Compound, Case, Functional, Remark, Result
H/Si(100)-(2×1) at 1 ML coverage (one H on each dimerized Si), "band of the rock of CH3 bonded to O (4 modes per cell) at the reacting site after the step Si-H* + Si(nPr)(OMe)3 → Si-Si(nPr)(OMe)2* + MeOH, slab model with a cell area of 1.2 nm²", rev-vdW-DF2, not checked against measurements; the product may have lower forms, out-of-plane IR intensity per cell 1.0 km/mol
gas-phase dissociative electron attachment e⁻ + SnMe2(NH2)2 → SnMe2(NH2) + NH2⁻, -, ωB97M-V//ωB97X-D3(BJ), not checked against measurements, reaction threshold energy from thermochemistry at 0 K 2.55 eV